Simulation summary

Q: What does LAK on r2SCAN geometries give for an O atom (bonded to 2 In, 1 Ga and 1 Zn; to 1 In, 1 Ga and 2 Zn without the defect; 3.52 Å from the defect) at interstitial H (charge -1; as a hydroxyl; nearest metals Ga at 2.4 Å, In at 2.8 Å, Zn at 2.9 Å, Zn at 3.0 Å and Ga at 3.6 Å) in amorphous phase of In-Ga-Zn-O with 3:2:1 cation stoichiometry (remark: such values missed their lab check; a learned potential made the glass; it may ionize in a larger cell; metals trap two of the electrons, and in HSE06 such forms are almost never as stable as charge +1; includes a lasting rearrangement of the glass)?
A: The oxygen-17 quadrupolar coupling C_Q is -0.99 MHz.

Task: estimate the HSE06 on r2SCAN geometries result for an O atom (bonded to 3 In and 1 Ga; 3.98 Å from the defect) at an O vacancy holding one H (charge +1; as H on metal; the missing O was bonded to 1 In and 2 Zn; nearest metals Zn at 1.9 Å, In at 1.9 Å, Zn at 1.9 Å, Ga at 3.5 Å and Ga at 3.7 Å) in amorphous phase of In-Ga-Zn-O with 1:2:1 cation stoichiometry (remark: such values missed their lab check; a learned potential made the glass; includes a lasting rearrangement of the glass).
Answer: oxygen-17 quadrupolar coupling C_Q 2.59 MHz

Q: What does HSE06 on r2SCAN geometries give for an O atom (bonded to 2 In and 1 Ga at 1.87 to 2.16 Å) (the higher in coupling of 2 such) in amorphous phase of In-Ga-Zn-O with 3:1:1 cation stoichiometry (sample 6, generated by quenching, no defect introduced) (remark: such values missed their lab check; a learned potential made the glass)?
A: The oxygen-17 quadrupolar coupling C_Q is 5.49 MHz.

Task: estimate the r²SCAN result for an O atom (bonded to 1 In and 2 Ga at 1.83 to 2.16 Å) (the higher in coupling of 2 such) in amorphous In-Ga-O with In:Ga = 1:1 (sample 6, generated by quenching, no defect introduced) (remark: such values missed their lab check; a learned potential made the glass).
Answer: oxygen-17 quadrupolar coupling C_Q 5.67 MHz and ηQ 0.56

Q: What does HSE06 on r2SCAN geometries give for an O atom (bonded to 1 In, 2 Ga and 1 Zn; to 1 In and 2 Ga without the defect; 3.09 Å from the defect) at an O vacancy with one H 2.2 Å away (charge -1; as H on metal; the missing O was bonded to 3 Ga; the metals nearest to the vacant site are Ga at 1.6 Å, Ga at 1.6 Å, Ga at 2.5 Å, Ga at 3.2 Å and Ga at 3.3 Å) in amorphous In-Ga-Zn oxide (In:Ga:Zn = 1:3:2) (remark: such values missed their lab check; a learned potential made the glass; metals trap two of the electrons, and in HSE06 such forms are almost never as stable as charge +1)?
A: The oxygen-17 quadrupolar coupling C_Q is 3.92 MHz.

Task: estimate the LAK on r2SCAN geometries result for an O atom (bonded to 1 In and 2 Ga; 3.11 Å from the defect) at an O vacancy (charge +2; the missing O was bonded to 3 In and 1 Zn; nearest metals Zn at 2.0 Å, In at 2.2 Å, In at 2.6 Å, Zn at 2.8 Å and In at 3.2 Å) in amorphous phase of In-Ga-Zn-O with 2:1:2 cation stoichiometry (remark: such values missed their lab check; a learned potential made the glass).
Answer: oxygen-17 quadrupolar coupling C_Q 4.35 MHz

Q: What does LAK on r2SCAN geometries give for an O atom (bonded to 3 In; 2.92 Å from the defect) at an O vacancy (charge 0; the missing O was bonded to 4 In; nearest metals In at 1.7 Å, In at 2.0 Å, In at 2.3 Å, In at 2.7 Å and In at 3.4 Å) in In2O3 in the amorphous state (remark: such values missed their lab check; a learned potential made the glass)?
A: The oxygen-17 quadrupolar coupling C_Q is 4.31 MHz.

Q: What does HSE06 on r2SCAN geometries give for an O atom (bonded to 3 In at 2.05 to 2.10 Å) in amorphous In-Zn-O with In:Zn = 5:1 (sample 7, generated by quenching, no defect introduced) (remark: such values missed their lab check; a learned potential made the glass)?
A: The oxygen-17 quadrupolar coupling C_Q is 4.73 MHz.

Task: estimate the HSE06 on r2SCAN geometries result for an O atom (bonded to 2 In and 1 Ga at 1.91 to 2.15 Å) in amorphous InGaZnO4 generated with a cooling rate of 3 K/ps (sample 6, generated by quenching, no defect introduced) (remark: such values missed their lab check; a learned potential made the glass).
Answer: oxygen-17 quadrupolar coupling C_Q 4.14 MHz

Task: estimate the r²SCAN result for an O atom (bonded to 3 In and 1 Ga; 3.49 Å from the defect) at an O vacancy holding one H (charge +1; as H on metal; the missing O was bonded to 1 In and 2 Ga; nearest metals Ga at 1.8 Å, Ga at 2.0 Å, In at 2.6 Å, In at 3.3 Å and In at 3.3 Å) in amorphous In-Ga-O with In:Ga = 2:1 (remark: such values missed their lab check; a learned potential made the glass).
Answer: oxygen-17 quadrupolar coupling C_Q -3.67 MHz and ηQ 0.44

Task: estimate the r²SCAN result for an O atom (bonded to 1 In and 3 Zn; 3.29 Å from the defect) at an O vacancy holding one H (charge +1; as H on metal; the missing O was bonded to 2 In and 2 Zn; nearest metals Zn at 1.7 Å, In at 2.2 Å, In at 2.5 Å, Zn at 2.7 Å and Ga at 3.2 Å) in amorphous phase of In-Ga-Zn-O with 1:1:2 cation stoichiometry (remark: such values missed their lab check; a learned potential made the glass).
Answer: oxygen-17 quadrupolar coupling C_Q 2.85 MHz and ηQ 0.46

Task: estimate the HSE06 on r2SCAN geometries result for an O atom (bonded to 2 Ga and 1 Zn; 3.62 Å from the defect) at interstitial H (charge -1; as a hydroxyl; nearest metals Ga at 2.3 Å, Ga at 2.4 Å, Ga at 2.6 Å, Ga at 2.7 Å and Zn at 3.1 Å) in amorphous Ga-Zn oxide (Ga:Zn = 5:1) (remark: such values missed their lab check; a learned potential made the glass; metals trap two of the electrons).
Answer: oxygen-17 quadrupolar coupling C_Q 5.41 MHz

Q: What does r²SCAN give for an O atom (bonded to 4 Zn; 3.70 Å from the defect) at interstitial H (charge -1; as a hydroxyl; nearest metals Zn at 2.5 Å, Zn at 2.6 Å, Zn at 2.6 Å, Zn at 2.7 Å and In at 2.7 Å) in amorphous In-Zn-O with In:Zn = 1:5 (remark: such values missed their lab check; a learned potential made the glass; it may ionize in a larger cell; metals trap two of the electrons, and in HSE06 such forms are almost never as stable as charge +1; includes a lasting rearrangement of the glass)?
A: The oxygen-17 quadrupolar coupling C_Q is -1.92 MHz and the ηQ is 0.60.

Q: What does r²SCAN give for an O atom (bonded to 1 In and 3 Zn; to 1 In and 2 Zn without the defect; 3.09 Å from the defect) at an O vacancy holding one H (charge +1; as H on metal; the missing O was bonded to 1 In and 3 Zn; nearest metals In at 1.8 Å, Zn at 2.1 Å, Zn at 2.3 Å, Zn at 3.1 Å and Zn at 3.3 Å) in amorphous In-Zn-O with In:Zn = 1:1 (remark: such values missed their lab check; a learned potential made the glass; includes a lasting rearrangement of the glass)?
A: The oxygen-17 quadrupolar coupling C_Q is -3.47 MHz and the ηQ is 0.59.

Task: estimate the r²SCAN result for an O atom (bonded to 3 Ga at 1.82 to 1.93 Å) (the 3rd highest in coupling of 3 such) in Ga2O3 in the amorphous state (sample 5, generated by quenching, no defect introduced) (remark: such values missed their lab check; a learned potential made the glass).
Answer: oxygen-17 quadrupolar coupling C_Q 4.49 MHz and ηQ 0.68

Q: What does HSE06 on r2SCAN geometries give for an O atom (bonded to 4 Zn at 1.94 to 2.05 Å) in amorphous Ga-Zn oxide (Ga:Zn = 1:2) (defect-free, quenched sample 7) (remark: such values missed their lab check; a learned potential made the glass; the sign means little, as η is near 1)?
A: The oxygen-17 quadrupolar coupling C_Q is -3.02 MHz.

Task: estimate the r²SCAN result for an O atom (bonded to 3 Ga; 2.89 Å from the defect) at interstitial H (charge +1; as a hydroxyl; nearest metals Ga at 2.3 Å, Ga at 2.5 Å, Ga at 2.6 Å, In at 2.8 Å and In at 2.9 Å) in amorphous In-Ga oxide (In:Ga = 1:2) (remark: such values missed their lab check; a learned potential made the glass).
Answer: oxygen-17 quadrupolar coupling C_Q 5.77 MHz and ηQ 0.50

Task: estimate the HSE06 on r2SCAN geometries result for an O atom (bonded to 3 In and 1 Zn; 3.07 Å from the defect) at interstitial H (charge -1; as a hydroxyl; nearest metals Zn at 2.4 Å, In at 2.8 Å, In at 2.9 Å, In at 3.0 Å and In at 3.1 Å) in amorphous In-Zn oxide (In:Zn = 2:1) (remark: such values missed their lab check; a learned potential made the glass; metals trap two of the electrons, and in HSE06 such forms are almost never as stable as charge +1).
Answer: oxygen-17 quadrupolar coupling C_Q 2.08 MHz

Q: What does HSE06 on r2SCAN geometries give for an O atom (bonded to 1 In and 2 Ga; to 2 In and 2 Ga without the defect; 3.11 Å from the defect) at an O vacancy (charge 0; the missing O was bonded to 2 In and 2 Ga; nearest metals Ga at 1.6 Å, In at 1.8 Å, In at 2.5 Å, Ga at 2.8 Å and Zn at 2.9 Å) in amorphous phase of In-Ga-Zn-O with 2:3:1 cation stoichiometry (remark: such values missed their lab check; a learned potential made the glass)?
A: The oxygen-17 quadrupolar coupling C_Q is 5.37 MHz.

Task: estimate the r²SCAN result for an O atom (bonded to 2 In and 1 Ga; 3.87 Å from the defect) at an O vacancy (charge +2; the missing O was bonded to 4 In; nearest metals In at 2.2 Å, In at 2.4 Å, In at 2.7 Å, In at 2.8 Å and In at 3.5 Å) in amorphous phase of In-Ga-Zn-O with 10:1:1 cation stoichiometry (remark: such values missed their lab check; a learned potential made the glass).
Answer: oxygen-17 quadrupolar coupling C_Q -2.95 MHz and ηQ 0.78

Task: estimate the r²SCAN result for an O atom (bonded to 2 Ga and 1 Zn; 3.24 Å from the defect) at an O vacancy (charge +2; the missing O was bonded to 4 Zn; nearest metals Zn at 1.6 Å, Zn at 1.9 Å, Zn at 2.2 Å, Zn at 2.5 Å and Zn at 3.1 Å) in amorphous Ga-Zn-O with Ga:Zn = 1:5 (remark: such values missed their lab check; a learned potential made the glass; includes a lasting rearrangement of the glass; the sign means little, as η is near 1).
Answer: oxygen-17 quadrupolar coupling C_Q 3.26 MHz and ηQ 0.91

Q: What does r²SCAN give for an O atom (bonded to 3 Ga; 3.85 Å from the defect) at interstitial H (charge +1; as a hydroxyl; nearest metals Ga at 2.3 Å, Ga at 2.5 Å, Ga at 2.5 Å, Ga at 2.7 Å and Zn at 2.8 Å) in amorphous Ga-Zn oxide (Ga:Zn = 2:1) (remark: such values missed their lab check; a learned potential made the glass; includes a lasting rearrangement of the glass)?
A: The oxygen-17 quadrupolar coupling C_Q is 5.76 MHz and the ηQ is 0.22.

Task: estimate the LAK on r2SCAN geometries result for an O atom (bonded to 2 Ga and 2 Zn; 3.91 Å from the defect) at interstitial H (charge +1; as a hydroxyl; nearest metals Zn at 2.4 Å, Zn at 2.4 Å, Zn at 2.6 Å, Ga at 2.7 Å and Zn at 2.7 Å) in amorphous Ga-Zn oxide (Ga:Zn = 1:1) (remark: such values missed their lab check; a learned potential made the glass; includes a lasting rearrangement of the glass).
Answer: oxygen-17 quadrupolar coupling C_Q -2.94 MHz

Task: estimate the LAK on r2SCAN geometries result for an O atom (bonded to 4 In; to 2 In and 1 Zn without the defect; 2.67 Å from the defect) at interstitial H (charge -1; as a hydroxyl; nearest metals Zn at 2.4 Å, In at 2.6 Å, In at 2.7 Å, In at 3.0 Å and In at 3.3 Å) in amorphous In-Ga-Zn oxide (In:Ga:Zn = 4:1:1) (remark: such values missed their lab check; a learned potential made the glass; metals trap two of the electrons, and in HSE06 such forms are almost never as stable as charge +1; includes a lasting rearrangement of the glass).
Answer: oxygen-17 quadrupolar coupling C_Q -1.95 MHz